a shorted capacitor of tetragonal (P4mm) PbTiO3 (001) between Pt(001) electrodes, 17 cation planes thick, ending in PbO, fcc Pt strained to fit the film, abrupt single-domain model, with Sr in place of all the outermost cations at its top interface, polarized away from the top interface, planes counted from the interface that the polarization points away from by r²SCAN+rVV10 (remark: not checked against measurements) → polar cation–anion off-centring along the film normal in cation layer 7 0.42 Å, polar cation–anion off-centring along the film normal in cation layer 8 0.31 Å, polar cation–anion off-centring along the film normal in cation layer 9 0.41 Å, polar cation–anion off-centring along the film normal in cation layer 10 0.31 Å, polar cation–anion off-centring along the film normal in cation layer 11 0.41 Å, polar cation–anion off-centring along the film normal in cation layer 12 0.31 Å